When Ru(Me-amd)2(CO)2 adsorbed on Ru(10-15) precovered with 17.7 Si per nm² (1.69 nm² cell, Me-amd: N,N'-dimethylacetamidinate) is calculated with rev-vdW-DF2 (remark: the layer is metastable), the shortest bond from adsorbate Ru to surface Si is 2.47 Å, the shortest bond from adsorbate N to surface Si is 1.79 Å, the longest Ru-N bond length within the adsorbate is 2.20 Å, the longest C-N bond length within the adsorbate is 1.48 Å, the longest C-C bond length within the adsorbate is 1.51 Å and the longest Ru-C bond length within the adsorbate is 1.91 Å.